Crystal  Case  Method  Remark  Forward-switching intrinsic Ec, from the steepest gradient of the energy–polarization path [MV/cm]  Intrinsic coercive field for backward switching, from the steepest slope of the energy path [MV/cm]
polar Pca2₁ Hf0.5Zr0.5O2 containing La on 6.25% of cation sites together with compensating O-site vacancies on 1.56% of O sites  (001) film, +1% biaxial strain, Hf15Zr15La2O63 SQS cell, homogeneous polarization switching via Pbcm with O crossing the cation planes  r2SCAN+rVV10  this method missed its lab check; real films switch at far lower fields  16.1  15.6
polar orthorhombic (Pca21) HfO2 with Y on 3.12% of the cation sites and Nb on 3.12% of the cation sites  stress-free, one quasi-random Hf30YNbO64 cell, uniform polarization reversal through the tetragonal structure  GGA-PBEsol  the same calculation in r2SCAN+rVV10 missed its lab check; real films switch at far lower fields  16.4  16.5